formula & symmetry & theory & formation energy [eV/atom] \\
\hline
Zr2VCo2Cu & C2/m & optB88-vdW & -0.24 \\